Computed values

Crystal, Symmetry, Functional, Enthalpy of formation [eV/atom]
cubic antiperovskite La3AlN, -, PET-MAD-S 1.6 (machine-learned potential), -0.9
GaBPSb, P3m1, LAK, -0.1